Simulation summary

Calculations on a Si vacancy near the interface of SiO2 on Si0.75Ge0.25(110) strained to Si (0.8 Å into the Si0.75Ge0.25 from interface 1, at a site bonded to 1 O + 3 Si) with r2SCAN (remark: one site in one model; one charge is only metastable; includes a wider rearrangement of the stack; a charge may be bound only by the small cell; the same calculation in HSE06 missed its lab check) yield a Fermi level position above the Si₀.₇₅Ge₀.₂₅ VBM where the stable charge state changes between +1 and 0 of -0.21 eV.